compound & system & theory & remark & result \\
\hline
α-cristobalite SiO$_{2}$(101) with 4.9 F atoms per nm² & ligand transfer F* + SiHCl(CH3)2 → Cl* + SiHF(CH3)2, which hands Cl to a top Si atom (originally bonded to 3 O and 1 F), surface unit cell of 1.63 nm² & r²SCAN+rVV10 & - & zero-point correction to the activation barrier (from the adsorbed state) -0.01 eV; zero-point correction to the transition-state energy (relative to the separated reactants) 0.01 eV; zero-point correction to the adsorption energy before reaction 0.02 eV; zero-point correction to the reaction energy (from the separated reactants to the separated products) -0.01 eV \\
H-terminated Si(001)-(2×1) except at the reaction site & reaction AsH2C(CH3)3(g) → AsHC(CH3)3* + H* (dissociative adsorption; AsHC(CH3)3 goes to the Si atom and H to the Ge atom) at the two atoms of one dimer (bare Si and bare Ge), surface cell area 2.36 nm² & r²SCAN+rVV10 & - & zero-point correction to the activation barrier (from the adsorbed state) -0.08 eV; zero-point correction to the transition-state energy (relative to the separated reactants) -0.04 eV; zero-point correction to the adsorption energy before reaction 0.03 eV; zero-point correction to the reaction energy (from the separated reactants to the product) 0.02 eV \\
H-terminated Si(001)-(2×1) except at the reaction site & reaction PH2C(CH3)3(g) → PHC(CH3)3* + H* (dissociative adsorption) at neighbouring atoms of two dimers in one row (bare Si and bare Si), surface cell area 2.36 nm² & r²SCAN+rVV10 & - & zero-point correction to the activation barrier (from the adsorbed state) -0.10 eV; zero-point correction to the transition-state energy (relative to the separated reactants) -0.07 eV; zero-point correction to the adsorption energy before reaction 0.03 eV; zero-point correction to the reaction energy (from the separated reactants to the product) 0.00 eV \\
Ge(100)-(2×1), with one H on each dimer atom & etch step (*Ge)2GeF2 + H2O(g) → (*Ge)GeF2(OH) + *GeH (H2O breaking the Ge-Ge back bond; once the site has reacted with 1 HF), 1.28 nm² cell & r²SCAN+rVV10 & - & zero-point correction to the activation barrier (from the adsorbed state) -0.12 eV; zero-point correction to the transition-state energy (relative to the separated reactants) -0.06 eV; zero-point correction to the adsorption energy before reaction 0.06 eV; zero-point correction to the reaction energy (from the separated reactants to the product) -0.02 eV \\
H-terminated Si(001)-(2×1) with one subsurface Sb atom directly below the reaction site & reaction H* + H* → H2(g) (recombinative desorption) at neighbouring atoms of two dimers in one row (Si-H and Si-H), surface cell area 2.36 nm² & r²SCAN+rVV10 & its electronic state is in doubt & zero-point correction to the activation barrier -0.12 eV; zero-point correction to the reaction energy (to the separated products) -0.15 eV \\
wurtzite ZnO(0001) with a bridging hydroxyl coverage of 5.6 OH/nm² & reaction O-H* + Hf(NEtMe)4 → O-Hf(NEtMe)3* + HNEtMe (first ligand exchange), surface cell area 1.08 nm² & r²SCAN+rVV10 & crowded by its periodic images; other bonds change too; the polar slab has an unscreened field & zero-point correction to the activation barrier (from the start of the path) -0.10 eV; zero-point correction to the transition-state energy (relative to the separated reactants) -0.06 eV \\
HfO$_{2}$($\bar{1}$11) (monoclinic, fluorinated surface, 18.3 F/nm²) & ligand transfer F* + Zn(CH3)2 → CH3* + ZnF(CH3), which hands CH3 to a top Hf atom (originally bonded to 5 F and 3 O), surface unit cell of 1.31 nm² & r²SCAN+rVV10 & the starting site has a lower form; the surface is metastable, as it has a lower form & zero-point correction to the activation barrier (from the adsorbed state) 0.01 eV; zero-point correction to the transition-state energy (relative to the separated reactants) 0.04 eV; zero-point correction to the adsorption energy before reaction 0.03 eV; zero-point correction to the reaction energy (from the separated reactants to the separated products) 0.01 eV \\
β-Si3N4(0001) with 6.0 NH2 and 6.0 NH per nm² & reaction Hf-N-H* + SiH2Cl2 → Hf-N-SiH2Cl* + HCl (next cycle's ligand exchange; following N-H* + HfCl4 → N-HfCl3* + HCl and then N-HfCl3* + NH3 → N-HfCl2(NH2)* + HCl and then N-HfCl2(NH2)* + NH3 → N-HfCl(NH2)2* + HCl and then N-HfCl(NH2)2* + NH3 → N-Hf(NH2)3* + HCl; the grafted Hf is bonded to one N and two NH2 of the surface), 1.50 nm² cell & r²SCAN+rVV10 & other bonds change too; the saddle covers only part of the step & zero-point correction to the activation barrier (from the adsorbed state) -0.01 eV; zero-point correction to the transition-state energy (relative to the separated reactants) 0.07 eV \\
amorphous InGaZnO$_{4}$ with 6.9×10¹⁴ OH/cm² & reaction O-H* + O-SiH(NMe2)2* → (O)2SiH(NMe2)* + HNMe2 (later ligand exchange; following O-H* + SiH(NMe2)3 → O-SiH(NMe2)2* + HNMe2; the grafted Si is bonded to one O of the surface), surface cell area 1.16 nm² & r²SCAN+rVV10 & one patch of a glass that a learned potential made & zero-point correction to the activation barrier 0.01 eV \\
otherwise clean Si(001)-2×1 with one As atom as the first atom's dimer partner & reaction Cl* + H* → HCl(g) (recombinative desorption) at neighbouring atoms of two dimers in one row (Si-Cl and Si-H), surface cell area 2.36 nm² & r²SCAN+rVV10 & the saddle may be that of another motion & zero-point correction to the activation barrier -0.06 eV \\
bare anatase TiO2(001) & etch step CF4(g) → CF3 (on 1 O and 1 Ti) + F (on 1 Ti) (CF4 breaking its C-F bond), 1.28 nm² cell & r²SCAN+rVV10 & the saddle covers only a later part of the step & zero-point correction to the activation barrier (from the adsorbed state) -0.02 eV; zero-point correction to the transition-state energy (relative to the separated reactants) 0.00 eV \\
W(110) with 0.9 F per nm² on its terrace & etch step *WF + *F → WF2(g) (the W is an adatom, and takes F from the terrace), 1.13 nm² cell & r²SCAN+rVV10 & - & zero-point correction to the activation barrier -0.01 eV; zero-point correction to the reaction energy (to the separated products) -0.03 eV \\
H-terminated 4H-SiC(000$\bar{1}$) with bilayer steps & reaction SiH2Cl2(g) + H* → SiH2Cl* + HCl(g) (exchange with a surface group; the two bonds swap partners) at a surface Si atom at a step's edge, surface cell area 2.62 nm² & r²SCAN+rVV10 & - & zero-point correction to the activation barrier (from the adsorbed state) -0.09 eV; zero-point correction to the transition-state energy (relative to the separated reactants) -0.08 eV; zero-point correction to the adsorption energy before reaction 0.01 eV; zero-point correction to the reaction energy (from the separated reactants to the separated products) -0.07 eV \\
uncovered Cu(100) surface & etch step NF3(g) → F (on 2 Cu) + NF2 (on 3 Cu) (NF3 breaking its N-F bond), surface unit cell of 1.01 nm² & r²SCAN+rVV10 & - & zero-point correction to the activation barrier (from the adsorbed state) -0.05 eV; zero-point correction to the transition-state energy (relative to the separated reactants) -0.04 eV; zero-point correction to the adsorption energy before reaction 0.01 eV; zero-point correction to the reaction energy (from the separated reactants to the product) -0.05 eV \\